crystal, space group, case, functional, remark, VBM depth below vacuum [eV]
NiBiSe, "P213, cubic", "(001) facet, 6.1 Å thick film", DFT-r2SCAN, -, 4.64
ilmenite-type ZnSiO3, -, "(11-20) facet, 7.1 Å thick film", HISS, -, 8.79
CdHg4Se3Te2, Imm2, "(100) surface, 8.9 Å film", DFT-r2SCAN, -, 5.40
SnPtS3Se, Cm, "sheet, 3 layers", DFT (LDA), doubtful, 6.36